We ran r2SCAN+rVV10//rev-vdW-DF2 on SiH3CH3/Mo3Si(110) (Si-terminated, Si precoverage 17.7 nm⁻²) (in-plane cell area 1.35 nm²) (remark: the same calculation in rev-vdW-DF2 missed its lab check on clean surfaces; the search may have missed a lower arrangement of the layer; it binds differently on the clean surface) and found that its change in adsorption energy from the clean surface (positive if weaker) is 1.13 eV.
When the (La(Zr)–Sr(Hf)) defect complex in hafnium zirconate (HfZrO4) in Pc (atomically ordered alloy, global-minimum geometry for each charge state q) is calculated with HSE (remark: the pair may not be bound; not checked against measurements), the change in formation energy at a hydrostatic volume change of -1.5% (charge -3, Fermi level at the valence band top) is 627 meV, the change in formation energy at a hydrostatic volume change of +1.5% (charge -3, Fermi level at the valence band top) is -595 meV, the change in formation energy at -2% biaxial strain in the (001) plane (charge -3, Fermi level at the valence band top) is 977 meV, the change in formation energy at +2% biaxial strain in the (001) plane (charge -3, Fermi level at the valence band top) is -955 meV, the change in formation energy at -1% strain under uniaxial stress along [100] (charge -3, Fermi level at the valence band top) is 83 meV and the change in formation energy at +1% strain under uniaxial stress along [100] (charge -3, Fermi level at the valence band top) is -84 meV.
When barium difluoride (BaF2) in Fm-3m (cubic fluorite, shear plane (111), shear direction [11-2], all other σij = 0) is calculated with r²SCAN, the true shear stress (at 1.4% shear strain) is 0.35 GPa, the true shear stress (at 3.5% shear strain) is 0.89 GPa, the true shear stress (at 7% shear strain) is 1.77 GPa, the true shear stress (at 10.5% shear strain) is 2.65 GPa, the true shear stress (at 14% shear strain) is 3.56 GPa and the true shear stress (at 17.5% shear strain) is 4.47 GPa.
We ran ωB97M-V/SMD//B3LYP-D4 on the aqueous oxidation of the Si-H bond of Si(OSiH3)2(SiH3)-H (a cluster model of silicon's native oxide) by H2O2 with HCl (3 further explicit waters, etchant at 1 mol/L, its parts already together, one-step oxidation) (remark: this method missed its lab check) and found that its Gibbs energy barrier at 25 °C (largest rise from the reactants or any minimum reached first) is 126.1 kJ/mol and its log10 of the Eyring rate per bond in s⁻¹ (25 °C, 1 mol/L of preassociated etchant) is -9.3.
We ran r2SCAN with HSE06 band edges + a polaron self-interaction correction on Y(Al) in magnesium aluminium oxide spinel (optimal growth conditions for doping, Y at -1.54 eV and Al at -0.12 eV on a chemical-potential scale where the pure elements are 0) (remark: not converged with the cell's size; not checked against measurements) and found that its formation energy with Fermi level at valence band top (charge +1) is 1.42 eV.
When Au(Zn) in B4 zinc monoxide (net magnetization 1 μB (q = 0), 0 μB (q = -1)) is calculated with HISS (remark: such barriers missed their lab check, and real ones can be far lower), the classical capture barrier from the configuration-coordinate curves (electron capture at charge 0) is 0.03 eV, the Marcus capture barrier (electron capture at charge 0) is 0.03 eV and the Marcus capture barrier (hole capture at charge -1) is 0.24 eV.
We ran HISS on the (Ta(Hf)–H(i)) defect complex in m-hafnium(IV) oxide (total magnetic moment 1 μB for q = -1 and 2 μB for q = -2, metastable configuration at q = -1) (remark: the pair isn't bound at some charges; such barriers missed their lab check, and real ones can be far lower) and found that its classical capture barrier from the configuration-coordinate curves (electron capture at charge -1) is 0.03 eV and its Marcus capture barrier (electron capture at charge -1) is 0.03 eV.
When tetragonal (P42/nmc) ZrO2 with Eu on 12.5% of the cation sites and compensating vacancies on 3.12% of the O sites (stress-free, one quasi-random Zr28Eu4O62 cell) is calculated with r2SCAN+rVV10 (remark: the cell is held, and may deform if free), the mean Born effective charge of Eu is 4.08 e, the mean Born effective charge of Zr is 5.39 e and the mean Born effective charge of O is -2.70 e.
When the (Al(Si)–Pt(Si)) defect complex in diamond cubic elemental silicon (lowest formation energy configuration for each q) is calculated with DD-r2SCAN (remark: the spin is unsure), the relaxation volume (charge -1, Fermi level at the valence band top) is 2.2 Å³, the relaxation volume (charge -1, Fermi level at the conduction band bottom) is 4.9 Å³, the slope of the formation energy with tensile biaxial strain in the (001) plane (charge -1, Fermi level at the valence band top, minimum over orientations) is -94 meV/%, the slope of the formation energy with tensile biaxial strain in the (001) plane (charge -1, Fermi level at the valence band top, maximum over orientations) is 22 meV/%, the slope of the formation energy with tensile strain under uniaxial stress along [110] (charge -1, Fermi level at the valence band top, minimum over orientations) is -141 meV/% and the slope of the formation energy with tensile strain under uniaxial stress along [110] (charge -1, Fermi level at the valence band top, maximum over orientations) is 53 meV/%.
When an O atom (bonded to 2 In and 1 Ga; to 1 In and 2 Ga without the defect; 3.42 Å from the defect) at an O vacancy (charge 0; the missing O was bonded to 3 Ga; nearest metals Ga at 1.5 Å, Ga at 1.5 Å, Ga at 3.4 Å, Ga at 3.7 Å and Ga at 3.7 Å) in amorphous indium gallium oxide with an atomic In:Ga ratio of 1:5 is calculated with r²SCAN (remark: not checked against measurements; a learned potential made the glass; includes a lasting rearrangement of the glass; with the core hole its sign may differ), the initial-state O 1s binding-energy shift (relative to its element's mean in the defect-free film) is -0.33 eV and the initial-state O 1s binding-energy shift (relative to the same atom without the defect) is -0.77 eV.
When the ligand transfer F* + SiCl4 → Cl* + SiFCl3, which hands Cl to a top Ga atom (originally bonded to 5 F; already with 1 Cl in place of as many F) on GaF3(01-12) at its fivefold site (surface area of 2.01 nm² per cell) is calculated with HSE06-D3(BJ)//r2SCAN+rVV10 (remark: r2SCAN+rVV10 missed its lab check on barriers; a higher saddle may lie on the way; other bonds change too; the saddle covers only a later part of the step), the activation barrier (from the start of the path) is 0.02 eV and the transition-state energy (relative to the separated reactants) is -0.62 eV.
We ran DD-RSH-CAM on As on O's site in Dy2O3 in Ia-3 (remark: the carriers may be the host's own; a charge may not be stable; a further charge may be stable; this method missed its lab check) and found that its highest stable charge is 7 e.
When the band of the Si-O stretch of OH bonded to Si (mixed with the bend of OH bonded to Si; Si-O stretch of O bonded to Hf and Si; the higher in wavenumber of 2 such; 2 modes per cell) at the reacting site before the step O-H* + (O)2Hf(C5H5)(NMe2)* → (O)3Hf(C5H5)* + HNMe2 (earlier: HfCp(NMe2)3 binds at O-H and loses NMe2 as HNMe2, then the grafted group loses NMe2 as HNMe2 to another O-H) on amorphous SiO2 surface carrying 4.1 × 10¹⁴ OH/cm² (in-plane cell area of 1.5 nm²) is calculated with GGA-PBEsol (remark: one small patch, and a learned potential made the glass), the mean length of the stretching bonds is 1.610 Å.
When the (Fe(Ga)–Sn(Ga)) defect complex in beta-gallium sesquioxide (defect charge +1, S = 5/2, Ga positions (6 × O, d_avg = 2.00 Å) and (6 × O, d_avg = 2.00 Å), ~C1 point symmetry) is calculated with r2SCAN on HSE06 geometries, the net spin on all the Fe atoms is 4.19 electrons, the net spin on all the Ga atoms is 0.04 electrons, the net spin on all the O atoms is 0.77 electrons and the net spin on all the Sn atoms is 0.00 electrons.
When cyclo[C(O)CCH2CHCCCH2CH2] adsorbed on Ir(100) is calculated with rev-vdW-DF2, the net Bader charge on the adsorbate is -0.92 e, the work function change on adsorption (one adsorbate per 1.19 nm²) is -1.06 eV and the highest harmonic wavenumber of the adsorbate is 3038 cm-1.
We ran r2SCAN on HSE06 geometries on Pd on Ga's site in zinc-blende GaAs in F-43m (charge 0, spin 3/2, about Td symmetry, nucleus: Ga with 4 As at 2.45 Å, 6.92 Å from the atom with the most spin, mean of 12 alike) (remark: the ground state is unsure; the isotropic part lacks core polarization; in a test radical the isotropic part was over 25% off the all-electron value) and found that its isotropic ⁶⁹Ga hyperfine coupling a is 0.88 MHz and its axial ⁶⁹Ga hyperfine coupling b (A∥ = a + 2b) is 0.19 MHz.
We ran PBE0-D3(BJ)/SMD//B3LYP-D4 with no outer waters and a literature proton hydration energy on the aqueous equilibrium [Sn(SO4)(OH)2(H2O)3] + HSO4⁻ + H⁺ ⇌ [Sn(HSO4)(SO4)(OH)(H2O)3] + H2O (ligand, in any protonation state: sulfate) (remark: not checked against measurements, and ωB97M-V/SMD's mean absolute error on binding constants is 9.3 log units) and found that its log10 of the equilibrium constant at 25 °C is -1.6.
When an O atom (in C6H14AlO2; bonded to C and Al; accepting an H bond from O; one of 2 alike) of the adsorbed product of the step O-H* + Al(OiPr)3 → O-Al(OiPr)2* + iPrOH on hydroxyl-terminated α-Al2O3(0001) at a bridging OH coverage of 15.3 nm⁻² (adsorption density 0.73 nm⁻²) is calculated with r2SCAN on r2SCAN+rVV10 geometries (remark: the product may have lower forms), the Bader charge of O (ground state) is -1.38 e, the Bader charge of O (with the core hole, counting its charge) is -0.78 e and the adsorbate's gain of Bader electrons with the core hole (which overstates the charge transfer) is 0.13.
We ran r2SCAN on HSE06 geometries on the (Cd(Ga)–P(N)) defect complex in hexagonal gallium mononitride (charge 0, spin 1/2, about Cs symmetry, nucleus: Cd with 3 N at 2.12 to 2.13 Å and 1 P at 2.42 Å, part of the defect, 2.42 Å from the atom with the most spin) and found that its net spin on the atom (in its Voronoi cell) is 0.090 electrons.
When cation-codoped polar orthorhombic Hf0.5Zr0.5O2 containing Zn (6.25% of cation sites) and W (6.25% of cation sites) (zero pressure, one Hf14Zr14Zn2W2O64 SQS) is calculated with GGA-PBEsol (remark: not checked against measurements), the calculated band gap (counting any defect levels) is 2.52 eV.
We ran PBEsol ΔSCF on r2SCAN+rVV10 geometries on a C atom (bonded to 3 H and N; one of 3 alike) of intact adsorbed AlH3(NMe3) on adsorbate-free Ru(0001) (adsorption density 0.99 nm⁻²) (remark: its lab check passed, but had no case like this; the hole is probably overscreened in this small cell; a charge-transfer final state, so the main line may lie higher) and found that its core-level C 1s binding energy (from the Fermi level, calibrated to one measured line) is 287.39 eV.
When vanadium on the indium site in bixbyite diindium trioxide in Ia-3 (charge 0, spin 1, on the In site with 6 O at a mean 2.19 Å, about C2 symmetry, nucleus: In with 6 O at 2.12 to 2.25 Å, 3.35 Å from the atom with the most spin, mean of 2 alike) is calculated with r2SCAN on HSE06 geometries (remark: the isotropic part lacks core polarization), the isotropic ¹¹⁵In hyperfine coupling a is 62.7 MHz and the axial ¹¹⁵In hyperfine coupling b (A∥ = a + 2b) is 0.77 MHz.
We ran ωB97M-V//ωB97X-D3(BJ) on the gas-phase dissociation VEt4⁻ → VEt3⁻ (rearranged) + C2H5 (remark: not checked against measurements) and found that its dissociation energy at 0 K is 2.60 eV.
We ran ωB97M-V//ωB97X-D3(BJ) on the gas-phase addition WO2Cl2 + HF → WO(OH)Cl2F (remark: not checked against measurements) and found that its reaction enthalpy at 298 K is -67.0 kJ/mol, its Gibbs energy of reaction at 100 °C and 1 bar is -16.3 kJ/mol, its Gibbs energy of reaction at 200 °C and 1 bar is -2.5 kJ/mol, its Gibbs energy of reaction at 300 °C and 1 bar is 11.2 kJ/mol and its Gibbs energy of reaction at 400 °C and 1 bar is 24.7 kJ/mol.